First-principles data

r²SCAN+rVV10 gives Cs2LiAcCl6 (Fm-3m) a 5p-projected electron count per Cs site in the occupied bands of 6.0, an occupied Cs 5p band centre relative to the VBM of -6.00 eV, a 6d-projected electron count per Ac site in the occupied bands of 1.7, a 5f-projected electron count per Ac site in the occupied bands of 0.5, an occupied Ac 5f band centre relative to the VBM of -0.94 eV and a 3p-projected electron count per Cl site in the occupied bands of 5.6.

DFT (r2SCAN) gives Sr3Pt3Ga (C2/m) a 5d-projected electron count per Pt site in the occupied bands of 9.4, a normalized first moment of the occupied Pt 5d projected density of states about E_F of -2.91 eV, a 4s-projected electron count per Ga site in the occupied bands of 1.5, a normalized first moment of the occupied Ga 4s projected density of states about E_F of -6.41 eV, a 4p-projected electron count per Ga site in the occupied bands of 2.2 and a normalized first moment of the occupied Ga 4p projected density of states about E_F of -3.26 eV.

r²SCAN+U predicts that Pb3V4O3F19 (Cc) has a 2p-projected electron count per O site in the occupied bands of 4.3, an occupied O 2p band centre relative to the VBM of -3.12 eV, a 2p-projected electron count per F site in the occupied bands of 5.5 and an occupied F 2p band centre relative to the VBM of -4.08 eV.

r²SCAN+rVV10 gives TiTeSe4 (P2/m) a 3d-projected electron count per Ti site in the occupied bands of 2.6, an occupied Ti 3d band centre relative to the VBM of -2.84 eV, a 5s-projected electron count per Te site in the occupied bands of 1.9, an occupied Te 5s band centre relative to the VBM of -12.07 eV, a 5p-projected electron count per Te site in the occupied bands of 3.2 and a 4p-projected electron count per Se site in the occupied bands of 4.5.

r²SCAN+rVV10 predicts that CsGaSe3 (P21/c) has a 5p-projected electron count per Cs site in the occupied bands of 6.0, an occupied Cs 5p band centre relative to the VBM of -8.15 eV, a 4s-projected electron count per Ga site in the occupied bands of 1.0, an occupied Ga 4s band centre relative to the VBM of -6.99 eV, a 4p-projected electron count per Ga site in the occupied bands of 1.8 and a 4p-projected electron count per Se site in the occupied bands of 4.5.

DFT (r2SCAN) predicts that ScFeCoB2 (I-4m2) has a 2p-projected electron count per B site in the occupied bands of 2.7 and a normalized first moment of the occupied B 2p projected density of states about E_F of -3.70 eV.

DFT (r2SCAN) gives LaMn2C2 (Fddd) a 5d-projected electron count per La site in the occupied bands of 2.2, a 4f-projected electron count per La site in the occupied bands of 0.2, a normalized first moment of the occupied La 4f projected density of states about E_F of -2.38 eV, a 3d-projected electron count per Mn site in the occupied bands of 5.6, a normalized first moment of the occupied Mn 3d projected density of states about E_F of -2.87 eV and a 2p-projected electron count per C site in the occupied bands of 3.4.

r²SCAN+rVV10 predicts that Ac2NI2Cl (Ibam) has a 5p-projected electron count per I site in the occupied bands of 5.2, an occupied I 5p band centre relative to the VBM of -1.91 eV, a 3p-projected electron count per Cl site in the occupied bands of 5.2 and an occupied Cl 3p band centre relative to the VBM of -3.76 eV.

DFT (r2SCAN) predicts that Ca2Ag7 (Cmcm) has a 4d-projected electron count per Ag site in the occupied bands of 9.9 and a normalized first moment of the occupied Ag 4d projected density of states about E_F of -4.93 eV.

r²SCAN+rVV10 predicts that Ag2AtF·H2O (P21) has a 6p-projected electron count per At site in the occupied bands of 5.3, an occupied At 6p band centre relative to the VBM of -2.42 eV, a 2p-projected electron count per F site in the occupied bands of 5.7 and an occupied F 2p band centre relative to the VBM of -3.89 eV.

r²SCAN+rVV10 predicts that AgPdBr5 (C2/c) has a 4d-projected electron count per Ag site in the occupied bands of 9.7, a normalized first moment of the occupied Ag 4d projected density of states about E_F of -3.43 eV, a 4d-projected electron count per Pd site in the occupied bands of 8.7, a normalized first moment of the occupied Pd 4d projected density of states about E_F of -3.29 eV, a 4p-projected electron count per Br site in the occupied bands of 5.3 and a normalized first moment of the occupied Br 4p projected density of states about E_F of -2.48 eV.

DFT (r2SCAN) predicts that Hf5Si3 (P63/mcm) has a 5d-projected electron count per Hf site in the occupied bands of 3.2, a normalized first moment of the occupied Hf 5d projected density of states about E_F of -2.29 eV, a 3p-projected electron count per Si site in the occupied bands of 3.0 and a normalized first moment of the occupied Si 3p projected density of states about E_F of -3.21 eV.

r²SCAN+rVV10 gives C8H12N2O2 (P21/c) a 2p-projected electron count per C site in the occupied bands of 2.8, an occupied C 2p band centre relative to the VBM of -5.54 eV, a 1s-projected electron count per H site in the occupied bands of 0.6, an occupied H 1s band centre relative to the VBM of -5.36 eV, a 2p-projected electron count per O site in the occupied bands of 4.5 and an occupied O 2p band centre relative to the VBM of -2.89 eV.

DFT (r2SCAN) gives WTeO6 (R-3) a 2p-projected electron count per O site in the occupied bands of 4.9 and an occupied O 2p band centre relative to the VBM of -2.42 eV.

r²SCAN+rVV10 gives Ba5PbS6 (C2/m) a 5p-projected electron count per Ba site in the occupied bands of 6.0, an occupied Ba 5p band centre relative to the VBM of -11.63 eV, a 6s-projected electron count per Pb site in the occupied bands of 2.0, an occupied Pb 6s band centre relative to the VBM of -6.41 eV, a 6p-projected electron count per Pb site in the occupied bands of 1.6 and a 3p-projected electron count per S site in the occupied bands of 5.3.

r²SCAN+U gives SrCrP2O7 (P21/c) a 3d-projected electron count per Cr site in the occupied bands of 4.4, an occupied Cr 3d band centre relative to the VBM of -1.42 eV, a 3p-projected electron count per P site in the occupied bands of 1.0, an occupied P 3p band centre relative to the VBM of -7.29 eV, a 2p-projected electron count per O site in the occupied bands of 4.9 and an occupied O 2p band centre relative to the VBM of -5.09 eV.

DFT (r2SCAN) predicts that CaNi2Ge2 (I4/mmm) has a 3d-projected electron count per Ni site in the occupied bands of 8.9, a normalized first moment of the occupied Ni 3d projected density of states about E_F of -2.11 eV, a 4s-projected electron count per Ge site in the occupied bands of 1.5, a normalized first moment of the occupied Ge 4s projected density of states about E_F of -9.13 eV, a 4p-projected electron count per Ge site in the occupied bands of 3.3 and a normalized first moment of the occupied Ge 4p projected density of states about E_F of -3.35 eV.

DFT (r2SCAN) gives Nb4AuGaC2 (P-6m2) a 4p-projected electron count per Ga site in the occupied bands of 2.1, a normalized first moment of the occupied Ga 4p projected density of states about E_F of -2.93 eV, a 2p-projected electron count per C site in the occupied bands of 3.1 and a normalized first moment of the occupied C 2p projected density of states about E_F of -4.69 eV.

DFT (r2SCAN) gives Er4Si2O7S3 (I41/amd) a 5d-projected electron count per Er site in the occupied bands of 1.4, an occupied Er 5d band centre relative to the VBM of -4.09 eV, a 3p-projected electron count per Si site in the occupied bands of 0.9, an occupied Si 3p band centre relative to the VBM of -6.49 eV, a 2p-projected electron count per O site in the occupied bands of 5.0 and an occupied O 2p band centre relative to the VBM of -4.86 eV.

DFT (r2SCAN) gives Sr8NiRh2 (P-1) a 3d-projected electron count per Ni site in the occupied bands of 9.3, a normalized first moment of the occupied Ni 3d projected density of states about E_F of -1.24 eV, a 4d-projected electron count per Rh site in the occupied bands of 9.0 and a normalized first moment of the occupied Rh 4d projected density of states about E_F of -1.62 eV.

DFT (r2SCAN) predicts that Fr2BaNb2O7 (C2/m) has a 5p-projected electron count per Ba site in the occupied bands of 5.9, an occupied Ba 5p band centre relative to the VBM of -10.17 eV, a 4d-projected electron count per Nb site in the occupied bands of 2.6, an occupied Nb 4d band centre relative to the VBM of -3.31 eV, a 2p-projected electron count per O site in the occupied bands of 5.0 and an occupied O 2p band centre relative to the VBM of -1.96 eV.

DFT (r2SCAN) predicts that La2AgZn3Ga4 (P-4m2) has a 5d-projected electron count per La site in the occupied bands of 2.3, a normalized first moment of the occupied La 5d projected density of states about E_F of -2.18 eV, a 4f-projected electron count per La site in the occupied bands of 0.2, a normalized first moment of the occupied La 4f projected density of states about E_F of -1.55 eV, a 4d-projected electron count per Ag site in the occupied bands of 9.7 and a normalized first moment of the occupied Ag 4d projected density of states about E_F of -5.18 eV.

DFT (r2SCAN) gives Mn2PdTe4 (C2/m) a 5p-projected electron count per Te site in the occupied bands of 4.5 and a normalized first moment of the occupied Te 5p projected density of states about E_F of -3.20 eV.

DFT (r2SCAN) gives Ac2GeMoO8 (I-4) a 4p-projected electron count per Ge site in the occupied bands of 1.0, an occupied Ge 4p band centre relative to the VBM of -2.99 eV, a 4d-projected electron count per Mo site in the occupied bands of 3.3, an occupied Mo 4d band centre relative to the VBM of -5.00 eV, a 2p-projected electron count per O site in the occupied bands of 4.8 and an occupied O 2p band centre relative to the VBM of -2.33 eV.